First-principles data

crystal  symmetry  case  functional  remark  result
the gas-phase protolysis RuOClF3 + HCl → RuOCl2F2 + HF  -  -  r2SCAN-D4//ωB97X-D3(BJ)  the same calculation in ωB97M-V missed its lab check on transition metals' reaction enthalpies  298 K reaction enthalpy -32.2 kJ mol⁻¹
quartz (SiO2)  P3_221, No. 154  Li_i–Ga_Si, charge 0, atom: Ga with 4 O at 1.78 to 1.86 Å, part of the defect  PBEsol ΔSCF on r2SCAN geometries  such values missed their lab check, which had only other elements  ΔEB(Ga 2p) relative to Ga_Si (q = -1) 1.33 eV